1. Ir2CdGa (Fm-3m): r2SCAN meta-GGA lowest optical phonon frequency at Γ (imaginary shown as negative) 125.3 cm⁻¹
2. C26H10F4S4 (P21/c): rVV10 lowest optical phonon frequency at Γ (imaginary shown as negative) 20.86 cm⁻¹
3. Cs2AgRhF6 (Fm-3m): DFT (PBEsol) lowest optical phonon frequency at Γ (imaginary shown as negative) 67.45 cm⁻¹, onset energy of strong light absorption (abs. coeff. 10/μm) 2.543 eV, reflectance (589 nm) 14.34 %, index of refraction at 589 nm 2.219, imaginary refractive index (589 nm) 0.011, index of refraction at 193 nm 1.830
4. MgScHf (I4mm): DFT (PBEsol) lowest optical phonon frequency at Γ (imaginary shown as negative) 166.3 cm⁻¹